[G0W0@ωB97X-D3(BJ)//ωB97X-D3(BJ)] gaseous C2F5COF, name: pentafluoropropionyl fluoride (remark: not checked against measurements): BE of occupied level 17 (levels counted from the highest, degeneracies grouped) = 34.8 eV, BE of occupied level 18 (levels counted from the highest, degeneracies grouped) = 39.3 eV, BE of occupied level 19 (levels counted from the highest, degeneracies grouped) = 40.5 eV